S1 Se1 Ti1, 2D form, on the lattice of ZrSSe; GGA-PBE (remark: doubtful); electron affinity 5.32 eV
In2SeS, sheet; r2SCAN meta-GGA (remark: doubtful); electron affinity 4.44 eV
Bi2Te3, sheet; HSE06@PBE; electron affinity 4.33 eV
Cr1 P1 S4, 2D form; rSCAN; electron affinity 4.88 eV
Bi5SbS9, sheet; LAK (remark: doubtful); electron affinity 5.00 eV
CaZnCl4, sheet, +1.5% biaxial strain in its plane; GGA-PBE; electron affinity 3.93 eV
As4P3Br3, sheet, +2.4% uniaxial strain along a shortest lattice vector; HSE06@PBE (remark: doubtful); electron affinity 4.43 eV
tin platinum selenide (SnPtSe₄), 2D form; HSE06@PBE; electron affinity 4.45 eV
titanium tin sulfide (TiSnS₄), 2D form; GGA-PBE; electron affinity 6.33 eV
TlGaSeTe, sheet; GGA-PBE (remark: doubtful); electron affinity 4.08 eV
S1 Se1 Zr1, 2D form, on the lattice of SnSSe; vdW-DF2; electron affinity 5.38 eV
O1 S1 Sn2, 2D form; PBE+D3(BJ) (remark: doubtful); electron affinity 3.45 eV
zirconium platinum sulfide (ZrPtS₄), 2D form, +1% uniaxial strain in its plane, at right angles to a shortest lattice vector; GGA-PBEsol; electron affinity 5.20 eV
Mo1 S1 Se1, 2D form, +0.75% uniaxial strain in its plane, at right angles to a shortest lattice vector; HSE06@PBE (remark: doubtful); electron affinity 3.89 eV
tungsten selenide (WSe₂), 2D form; HSE06@PBE; electron affinity 3.20 eV
GaTe, sheet, +3% uniaxial strain in its plane, at right angles to a shortest lattice vector; GGA-PBEsol; electron affinity 3.94 eV
calcium magnesium iodide (CaMg₂I₆), 2D form; r2SCAN meta-GGA; electron affinity 2.53 eV
molybdenum selenide (MoSe₂), 2D form; GGA-PBE; electron affinity 3.89 eV
ordered ZrS₁.₅Se₀.₅, 2D form; r2SCAN+SOC; electron affinity 5.25 eV
ordered GaTe₀.₅Se₀.₂₅S₀.₂₅, 2D form, +2% uniaxial strain along a shortest lattice vector; GGA-PBEsol (remark: doubtful); electron affinity 4.22 eV
B1 Sb1, 2D form, +1.2% biaxial strain in its plane; revPBE; electron affinity 3.94 eV
ordered MoS₀.₅Se₁.₅, 2D form, +2% uniaxial strain in its plane, at right angles to a shortest lattice vector; HSEsol (remark: doubtful); electron affinity 3.76 eV
Ga3 N1 P2, 2D form; r2SCAN meta-GGA; electron affinity 3.39 eV
bismuth sulfide (Bi₂S₃), 2D form, +1% biaxial strain in its plane; GGA-PBEsol; electron affinity 4.55 eV